tetragonal Y2HfN3 (space group I4/mmm, tetragonal) / rMS-RPBEl / volume per atom: 14 A^3/atom
VZnBr4 (space group C2/m) / rVV10 (remark: not the ground state) / lowest q = 0 optical phonon frequency ν_opt (minus sign if imaginary): 68.55 cm^-1
EuRhGa (space group P4/nmm) / r²SCAN / volume per atom: 22 A^3/atom
orthorhombic Ti3P4 (space group Pnma, orthorhombic) / PET-OMat-S (machine-learned potential) / formation enthalpy: -0.9 eV atom⁻¹